orthorhombic NiYGe (#62)
functional: HSE
density of states N(E) averaged over approximately EF ± 0.4 eV: 0.419 states/eV per atom

BaMg6Ag2 (P4/mmm), neutral Mg-on-Ag antisite, 36-atom cell
functional: r²SCAN
density of states N(E) averaged over approximately EF ± 0.4 eV: 0.479 states/eV per atom

Ir2Ni4In2C (P4/mmm)
functional: MS-PBEl
remark: doubtful: the average over energy may be far from the value at the Fermi level itself, and can even change the other way
density of states N(E) averaged over approximately EF ± 0.4 eV: 0.488 states/eV per atom

MgTiCu4In2 (P4/mmm)
functional: r²SCAN+SOC
density of states N(E) averaged over approximately EF ± 0.4 eV: 0.332 states/eV per atom

hexagonal Au₃Ir₂Hf₃ (#189), Li replacing Au, 1/9 substitution
functional: GGA-PBEsol
remark: doubtful
density of states N(E) averaged over approximately EF ± 0.4 eV: 0.495 states/eV per atom

monoclinic As₂Te₅ (#12), neutral Te interstitial, supercell size: 35 atoms
functional: MS-B86bl
density of states N(E) averaged over approximately EF ± 0.4 eV: 0.285 states/eV per atom

hexagonal Ru₆CaP₄ (#187)
functional: GGA-PBEsol
density of states N(E) averaged over approximately EF ± 0.4 eV: 0.581 states/eV per atom

HfNbV2C4 (R3m), Mn substituting for V (site 1 of 4), 25% Mn
functional: r²SCAN+rVV10
density of states N(E) averaged over approximately EF ± 0.4 eV: 0.371 states/eV per atom
spin polarization near the Fermi level: -9.63 %
maximum local spin moment: 2.552 μB

PdBiS (P213), neutral Pd-on-S antisite, 24-atom cell
functional: r²SCAN
density of states N(E) averaged over approximately EF ± 0.4 eV: 0.379 states/eV per atom

Y2Ge2Bi (P4/mbm)
functional: GGA-PBEsol
density of states N(E) averaged over approximately EF ± 0.4 eV: 0.567 states/eV per atom

monoclinic Pd₃PtSe₈ (#12)
functional: r²SCAN+D3(BJ)
density of states N(E) averaged over approximately EF ± 0.4 eV: 0.344 states/eV per atom

orthorhombic SnSb₃ (#25), neutral H interstitial defect, supercell size: 32 atoms
functional: r²SCAN+SOC
density of states N(E) averaged over approximately EF ± 0.4 eV: 0.376 states/eV per atom

monoclinic SiSn (#10), neutral vacancy on the Sn sublattice (next to 3 Si and 1 Sn), supercell size: 24 atoms
functional: N12
density of states N(E) averaged over approximately EF ± 0.4 eV: 0.261 states/eV per atom

Y5Rh2Pd (Fmmm), neutral Pd vacancy, 32-atom cell
functional: MVS
density of states N(E) averaged over approximately EF ± 0.4 eV: 0.813 states/eV per atom

orthorhombic In₄CuAg (#66), Ni replacing Cu, 1/6 substitution
functional: GGA-PBEsol
remark: doubtful
density of states N(E) averaged over approximately EF ± 0.4 eV: 0.361 states/eV per atom

Mg2Au9Ag (P4/mmm)
functional: r²SCAN+SOC
density of states N(E) averaged over approximately EF ± 0.4 eV: 0.296 states/eV per atom

monoclinic Sc₄SbTe₃ (#12)
functional: r²SCAN+D3(BJ)+SOC
density of states N(E) averaged over approximately EF ± 0.4 eV: 0.685 states/eV per atom

α-WP₂, Y replacing W, 1/12 substitution
functional: r²SCAN+SOC
density of states N(E) averaged over approximately EF ± 0.4 eV: 0.316 states/eV per atom

cubic MnV₃ (#223), neutral vacancy on the vanadium sublattice, supercell size: 32 atoms
functional: r²SCAN
density of states N(E) averaged over approximately EF ± 0.4 eV: 1.025 states/eV per atom

rhombohedral RuV₈Nb₃ (#160)
functional: r²SCAN-L
density of states N(E) averaged over approximately EF ± 0.4 eV: 0.893 states/eV per atom

orthorhombic V₄MgO₁₀ (#38), Cr replacing vanadium (8-fold site), 25% Cr doping
functional: MS-B86bl
density of states N(E) averaged over approximately EF ± 0.4 eV: 0.160 states/eV per atom
spin polarization near the Fermi level: 80.33 %
net spin magnetic moment per cell: 3 μB
maximum local spin moment: 1.186 μB

Sc4PtZn2Ga (R-3m), Ti substituting for Sc (8-fold site), 1 in 16
functional: HSE
density of states N(E) averaged over approximately EF ± 0.4 eV: 0.376 states/eV per atom

Zr4FeGa (P4/mcc), neutral Zr vacancy, 24-atom cell
functional: HISS
density of states N(E) averaged over approximately EF ± 0.4 eV: 0.768 states/eV per atom

triclinic Rh₇Nb₃ (#2)
functional: HSE
density of states N(E) averaged over approximately EF ± 0.4 eV: 0.499 states/eV per atom

trigonal Al₂NbZr₃C₂ (#156), neutral Zr on the Nb site, supercell size: 32 atoms
functional: HISS
density of states N(E) averaged over approximately EF ± 0.4 eV: 0.279 states/eV per atom

tetragonal NbTi₂CN₂ (#139), neutral vacancy on the C sublattice, supercell size: 30 atoms
functional: HSEsol
density of states N(E) averaged over approximately EF ± 0.4 eV: 0.315 states/eV per atom

VMnS4 (P-1)
functional: HSE
remark: doubtful: the run may have ended in a false, metastable or unconverged electronic or spin state
density of states N(E) averaged over approximately EF ± 0.4 eV: 0.193 states/eV per atom
spin polarization near the Fermi level: 84.92 %
maximum local spin moment: 3.476 μB

orthorhombic Mo₂TiZrSi₄ (#25)
functional: optB88-vdW
density of states N(E) averaged over approximately EF ± 0.4 eV: 0.728 states/eV per atom

triclinic Sn₂GeSi₂ (#2), Pb replacing Sn (next to 1 Ge, 2 Si and 1 Sn), 1/12 substitution
functional: optB88-vdW
density of states N(E) averaged over approximately EF ± 0.4 eV: 0.094 states/eV per atom

rhombohedral Cu₆Ta₇ (#166), Hf replacing Ta (12-fold site), 1/28 substitution
functional: HSE
density of states N(E) averaged over approximately EF ± 0.4 eV: 0.551 states/eV per atom

Heusler Co₂MnSi (#225), Ga replacing Si, 1/8 substitution
functional: r²SCAN
density of states N(E) averaged over approximately EF ± 0.4 eV: 0.338 states/eV per atom
spin polarization near the Fermi level: 76.30 %
net spin magnetic moment per cell: 39.01 μB
maximum local spin moment: 3.169 μB

monoclinic VTiW₂O₈ (#10), neutral vacancy on the O sublattice (next to 2 V and 1 W), supercell size: 24 atoms
functional: GGA-PBEsol
remark: not the ground state
density of states N(E) averaged over approximately EF ± 0.4 eV: 0.525 states/eV per atom
spin polarization near the Fermi level: 4.25 %
net spin magnetic moment per cell: 3.462 μB
maximum local spin moment: 1.227 μB